Formula & System & Theory & Remark & Binding energy (positive if bound) relative to 2 separate atoms of interstitial H 7.3 Å into the bixbyite In2O3 (Fermi level at the CBM of bixbyite In2O3) [eV] \\
\hline
near-interface O vacancy with 2 incorporated H atoms in an amorphous Al2O3/bixbyite In2O3(001) stack & 0.0 Å into the bixbyite In2O3 from interface 1 & HSE06 & one site in one model; not checked against measurements & 0.35 \\